{"formula": "Ba2NiSi", "sg": "P-6m2", "xc": "r²SCAN", "maximum local magnetic moment [μ_B]": 0.22, "net magnetization [T]": 0.03, "unsigned degree of spin polarisation at EF [%]": 12, "energy of the lowest non-ferromagnetic order relative to the ferromagnetic state [meV per magnetic atom]": 3.6}
{"formula": "HfIr2Pt", "sg": "C2/m", "xc": "r²SCAN", "total magnetic moment per atom [μB per atom]": 0.00}
{"formula": "Bi2Cl7Tl", "sg": "P-1", "xc": "r²SCAN+rVV10", "volume per atom [Å³ per atom]": 28.5}
{"formula": "NiSiY", "sg": "P4/nmm", "xc": "r²SCAN", "total magnetic moment per atom [μB per atom]": 0.00}
{"formula": "Si: the Si(001) surface with 2 Cl and 2 Ge added, structure 9b01ab", "xc": "PBEsol", "relative energy (starting structure = 0) [eV]": -1.43}
{"formula": "ε-Ag3Sn", "sg": "Pmmn", "xc": "r²SCAN", "total magnetic moment per atom [μB per atom]": 0.00}
{"formula": "KNi2P2", "sg": "I4/mmm", "xc": "GGA-PBE", "theoretical density [g/cc]": 3.82, "atomization energy per atom [eV atom⁻¹]": 3.98, "density of states at the Fermi level [per eV per atom]": 0.51}
{"formula": "(010)-oriented HgO7S2 surface", "sg": "C2/c", "xc": "r²SCAN+rVV10", "ionization energy (IE) calculated with a semilocal XC functional [eV]": 9.11, "depth of the conduction band minimum below the vacuum level in semilocal DFT [eV]": 6.36}